Simulation summary

At the r²SCAN+U+rVV10 level, Fe2OsCl8 (iron osmium chloride) (space group #2) shows a hole density-of-states effective mass of 8.6 mₑ, a Nv at 300 K of 6.3e+20 cm⁻³ and a splitting between the top valence band and the next same-spin band of 0.14 eV.
According to r²SCAN+rVV10, Zn2OsCl8 (zinc osmium chloride) (space group #2) has a hole density-of-states effective mass of 5.8 mₑ, a Nv at 300 K of 3.5e+20 cm⁻³ and a splitting between the top valence band and the next same-spin band of 0.33 eV.
At the r²SCAN+rVV10 level, FeMo2O8(O2) (space group #2) shows a hole density-of-states effective mass of 10 mₑ, a Nv at 300 K of 8.1e+20 cm⁻³ and a splitting between the top valence band and the next same-spin band of 0.03 eV.